Simulation summary

With DFT-r2SCAN, we obtain for MgIr3 [Pm-3m] a magnetic moment of 0.0 μB per atom.

Calculations on La2Ni2Zn [Immm] with DFT-r2SCAN yield a computed electronic band gap of 0.0 eV.

Calculations on LiScSn [P63/mmc] with DFT-r2SCAN yield a mean atomic volume of 20 Å³ per atom.

With DFT-r2SCAN, we obtain for CsAgO2 [Cmcm] a mean atomic volume of 24 Å³ per atom.

In the lab, TlMnCl3 (phase not stated) shows a density of 4.856 g/cm³ (298 K, from lattice constants). With DFT-r2SCAN, we obtain for cubic perovskite thallium manganese chloride [Pm-3m] a ρ of 4.85 g/cc, an energy relative to competing phases of 8 meV per atom and a cohesive energy of the solid of 3.31 eV atom⁻¹.

With DFT-PBEsol, we obtain for calcium ferrate(IV) [Im-3] a magnetic moment of 0.6 μB per atom.

Calculations on Li4In [R-3m] with DFT-r2SCAN yield a heat of formation of -0.2 eV atom⁻¹.

Calculations on SbCNCl6 [Cmc21] with r2SCAN+D4 yield a magnetic moment of 0.0 μB per atom.